| Crystal | Space group | System | Method | Remark | Result |
|---|---|---|---|---|---|
| CH3CH2OH adsorbed on Mo(110) precovered with 2.3 (EtCp) per nm² | - | 1.75 nm² cell | optB88-vdW//rev-vdW-DF2 | the same calculation in rev-vdW-DF2 missed its lab check on clean surfaces; the clean surface's cell may differ in width; it binds differently on the clean surface | shift in adsorption energy vs. the clean surface (positive if weaker) 0.39 eV |
| HZO | Pc, monoclinic | Al$_{\mathrm{Zr}}$-N$_{\mathrm{O}}$ associate, polar orthorhombic phase, Hf and Zr in alternate (001) planes, charge -1, spin 1/2, on the O site with 1 Hf and 2 Zr at a mean 2.11 Å, about C1 symmetry, nucleus: N with 1 Al at 1.97 Å, 1 Hf at 2.22 Å and 1 Zr at 2.25 Å, part of the defect and with the most spin | r²SCAN on HSE06 geometries | - | ¹⁴N NQCC 5.62 MHz; atomic spin population (Voronoi partitioning) 0.859 electrons |
| a-InGaO (In:Ga = 1:2) | - | Ga atom (with a share of the trapped electrons; neighbours O at 1.89, 1.92 and 2.04 Å; nearest metal Ga at 2.41 Å; 1.59 Å from the defect) at an O vacancy (charge 0; the missing O was bonded to 3 Ga; nearest metals Ga at 1.6 Å, Ga at 2.0 Å, Ga at 2.1 Å, In at 3.3 Å and Ga at 3.4 Å) | HSE06 ΔSCF on r²SCAN geometries | not checked against measurements; a learned potential made the glass; includes a lasting rearrangement of the glass | Ga 2p core-level binding energy shift relative to the Ga average in the defect-free film -0.39 eV |
| bare (0001)-oriented β-Si$_{3}$N$_{4}$ surface | - | Ta atom (bonded to 5 Cl, and to N of the surface) of intact adsorbed TaCl5, coverage 0.67 per nm² | r²SCAN ΔSCF on r²SCAN+rVV10 geometries | not checked against measurements; the surface is metastable, as it has a lower form; partly dissociated, with a bond stretched by over 18%; less sure, as electrons probably drifted into a level that the hole pulls down; less sure for a transition metal in a compound | Ta 4f7/2 chemical shift referenced to the tantalum atom bonded to 5 Cl in the free TaCl$_{5}$ molecule -1.58 eV; screening contribution to the Ta 4f7/2 binding energy shift with respect to Ta bound to 5 Cl atoms in gaseous TaCl$_{5}$ -2.11 eV |
| supported Al_6 cluster on bare TiC(100) | - | lowest heaped or upright form | r²SCAN+rVV10 | - | shortest Al-Al bond length in the cluster 2.52 Å; shortest interatomic distance to C in the surface 1.97 Å; Σm_Hirshfeld over the cluster atoms (spin only) 0.0 μ_B; cluster–support adhesion energy, E$_{adh}$ (gas-phase cluster fixed in the adsorbed geometry as reference, positive for binding) 10.48 eV |
| aqueous Si-Si cleavage reaction between HF and the SiH(SiH$_{3}$)$_{2}$-SiH$_{3}$ cluster model of silicon | - | 4 further explicit waters, etchant at 1 mol/L, associative path | r²SCAN-D4/SMD//B3LYP-D4 | this method missed its lab check; the change with temperature is unreliable | log10(k$_{Eyring}$/s⁻¹) per bond at 80 °C with 1 mol/L etchant -6.3 |
| an extra Ag atom in porous organosilicate glass (SiCOH) with two methyl groups to three Si | - | charge +1, Fermi level at mid-gap, mean over cells' lowest sites | r²SCAN+rVV10 on r²SCAN geometries | not checked against measurements; the glass is a bond-switching model | heat of solution relative to bulk Ag 2.11 eV; incorporation energy relative to an isolated Ag atom -1.06 eV |
| 2-atom Co nanocluster on a bare rutile TiO$_{2}$(110) support | - | lowest form found, unreacted with the surface | r²SCAN+rVV10 | this method missed its lab check; an atom lies within the surface; the lowest form lies wholly beneath the top layer; depends on the slab's thickness | energy per atom to break the cluster up completely into isolated adatoms on the surface -0.12 eV; energy cost of splitting off one atom as an isolated adatom -0.23 eV; energy released per atom on forming the adsorbed cluster from free gas-phase atoms (positive if exothermic) 3.25 eV |